Calculated properties

magnesium rhodium palladium boride MgRhPd2B (P4/mmm, No. 123) | DFT (r2SCAN) | reflectance (450 nm) 63 % | reflectance (550 nm) 67 % | reflectance (633 nm) 63 % | reflectance (650 nm) 62 %
intermetallic V2CoAl (I4/mmm, No. 139) | DFT (r2SCAN) | states at the Fermi level 0.63 per eV per atom